{"compound": "MgZnO2 (Pmc21) with 12.5% of the Zn sites occupied by Ga (2.6×10²¹ cm⁻³)", "system": "ordered-alloy model without spin-orbit coupling, periodic arrangement of neutral dopant atoms, undoped bulk r2SCAN cell dimensions", "method": "LAK on r2SCAN geometries", "remark": "the same calculation in HSE06 missed its lab check", "calculated change in Eg on adding as many electrons to the undoped host in jellium [eV]": -0.029, "optical bandgap increase of the undoped host with as many excess electrons in a homogeneous neutralizing background [eV]": 1.556, "optical mass m_opt with the donors replaced by host atoms and jellium at the same free-electron count [m_0]": 0.595, "unscreened plasma frequency of the undoped host with the same number of electrons in a jellium background [eV]": 2.48}
{"compound": "BAs (F-43m) with Sn on 1.56% of the B sites (5.7×10²⁰ cm⁻³)", "system": "periodic array of neutral dopants, at the undoped r2SCAN lattice, no spin-orbit coupling", "method": "r2SCAN", "remark": "the same calculation in HSE06 missed its lab check", "calculated change in Eg on adding as many electrons to the undoped host in jellium [eV]": -0.005, "optical mass m_opt with the donors replaced by host atoms and jellium at the same free-electron count [m_0]": 0.330, "unscreened plasma frequency of the undoped host with the same number of electrons in a jellium background [eV]": 1.54}
{"compound": "Ta_Ti-doped cubic SrTiO3 (Pm-3m) at 3.7% Ti-site occupancy (6.2×10^20 cm^-3)", "system": "periodic neutral impurities, r2SCAN lattice of the undoped host, spin-orbit coupling neglected", "method": "TASK on r2SCAN geometries", "remark": "the same calculation in HSE06 missed its lab check; forms that distort the whole host were lower", "calculated change in Eg on adding as many electrons to the undoped host in jellium [eV]": 0.059, "optical mass m_opt with the donors replaced by host atoms and jellium at the same free-electron count [m_0]": 0.746, "unscreened plasma frequency of the undoped host with the same number of electrons in a jellium background [eV]": 1.07}
{"compound": "fluorine-doped cubic SrTiO3 (space group Pm-3m), 4.17% O-site substitution, 2.1×10²¹ cm⁻³", "system": "periodic neutral impurities, r2SCAN lattice of the undoped host, spin-orbit coupling neglected", "method": "HSE06 on r2SCAN geometries", "remark": "this method missed its lab check; forms that distort the whole host were lower", "calculated change in Eg on adding as many electrons to the undoped host in jellium [eV]": 0.125, "optical mass m_opt with the donors replaced by host atoms and jellium at the same free-electron count [m_0]": 0.715, "unscreened plasma frequency of the undoped host with the same number of electrons in a jellium background [eV]": 2.01}